HSE gives the Ta–S complex (Ta_Hf–S_O) in m-hafnia (charge -1, spin 1, on the O site with 3 Hf at a mean 2.08 Å, about C1 symmetry, nucleus: Hf with 6 O at 2.04 to 2.34 Å and 1 S at 2.37 Å, 4.41 Å from the atom with the most spin) (remark: hardly checked against measurements for such a metal; the isotropic part lacks core polarization) a ¹⁷⁷Hf HFC principal value Aii (lowest in magnitude) of 9.62 MHz, a principal component of A(¹⁷⁷Hf) with the second-largest magnitude of 10.4 MHz and a ¹⁷⁷Hf A-tensor eigenvalue of largest magnitude of 11.7 MHz.